| Crystal | Space group | Case | Method | Remark | Near-Fermi-level density of states (DOS, window half-width ≈ 0.2 eV) [states/eV per atom] |
|---|---|---|---|---|---|
| Hf₃P | I4̄ | (110) slab, thickness t = 15.0 Å | r2SCAN meta-GGA | - | 0.704 |
| Sr₃Cu₂Sn₄ | C2/m | - | r2SCAN meta-GGA | - | 0.465 |
| ZrTiMo₂C₄ | C2/m | (010) slab, thickness t = 7.7 Å | r2SCAN meta-GGA | - | 0.558 |
| Sr₂InAs₂ | Cmc2₁ | - | optB88-vdW | doubtful | 0.315 |